DFT results

Compound  Symmetry  Case  Method  Remark  Result
CaMgMnO4  Pmc21  -  r2SCAN+U  -  density 4.26 g/cm³; energy above competing phases 31 meV/atom
ordered Rb0.25Na0.25Li1.5Si2O5  C2/m  -  DFT-HSE06  -  calculated least direct gap 6.11 eV
GaNdO4Sr(010)  Cmcm  against: CdTe  band alignment in G0W0 (on r2SCAN's bands)  about 1.7 eV less on a face of like energy; the crystal distorts in a learned potential; 4f levels left out  barrier for electrons from CdTe by G0W0 at the most stable face 3.95 eV
S4V3(001)  C2/m  -  RPBE  -  adsorption energy of N by RPBE -0.55 eV
MgZnGaSbN4  Pc  -  DD-r2SCANH with spin-orbit coupling  -  excess of the least direct gap over the band gap by DD-r2SCANH 0.00 eV
B4K2Mg5N8  C2/c  -  DFT-r2SCAN  -  volume 15.5 Å³ per atom
Sr2HfTiO6  P21/c  (011) surface  DFT-r2SCAN  -  surface energy 1.25 J/m²
KZnP  P63/mmc  -  DFT-r2SCAN  -  net moment 0.00 μB per atom